amorphous In2O3, In atom (neighbours O at 2.13, 2.24, 2.24, 2.24 and 2.36 Å; H at 1.78 Å; nearest metal In at 3.16 Å; 1.78 Å from the defect) at an O vacancy holding two H (charge 0; as two H on metals; the missing O was bonded to 4 In; nearest metals In at 1.8 Å, In at 2.4 Å, In at 2.5 Å, In at 3.1 Å and In at 3.7 Å) by r2SCAN (remark: not checked against measurements; a learned potential made the glass; with the core hole its sign may differ) -> initial-state In 1s binding-energy shift (relative to its element's mean in the defect-free film) -0.12 eV, initial-state In 1s binding-energy shift (relative to the same atom without the defect) -0.14 eV
amorphous-phase InGaZnO4, O atom (bonded to 1 In and 2 Ga; 3.32 Å from the defect) at an O vacancy holding two H (charge +2; as one H on metal and a hydroxyl; the missing O was bonded to 2 In and 1 Zn; nearest metals In at 2.0 Å, In at 2.3 Å, Zn at 2.7 Å, Ga at 3.4 Å and Ga at 3.6 Å) by r2SCAN (remark: such values missed their lab check; a learned potential made the glass; the structure isn't a minimum in HSE06) -> quadrupole coupling C_Q of ¹⁷O 5.80 MHz, field-gradient asymmetry η 0.21
amorphous SiO2 with a surface OH density of 4.1 nm⁻², Zr atom (in ClZr; bonded to Cl, and to 3 O of the surface) of the adsorbed product of the step O-H* + (O)2ZrCl2* → (O)3ZrCl* + HCl (earlier: ZrCl4 binds at O-H and loses Cl as HCl, then the grafted group loses Cl as HCl to another O-H), surface coverage 0.69 nm⁻² by PBEsol ΔSCF on r2SCAN+rVV10 geometries (remark: not checked against measurements; one small patch, and a learned potential made the glass; the surface is metastable, as it has a lower form; the product may have lower forms; less sure for a transition metal in a compound) -> core-level Zr 3d5/2 binding-energy shift (relative to Zr bonded to 4 Cl in gaseous ZrCl4) -0.85 eV
an isolated pair of neutral Ga and Rh atoms, lowest electronic state found, relative to the separate atoms by scalar-relativistic PBE0 (remark: not checked against measurements) -> interaction energy (0.3 Å apart) 8747.6 eV, interaction energy (0.35 Å apart) 5859.7 eV, interaction energy (0.4 Å apart) 4065.9 eV, interaction energy (0.45 Å apart) 2932.8 eV, interaction energy (0.5 Å apart) 2122.0 eV, interaction energy (0.6 Å apart) 1107.8 eV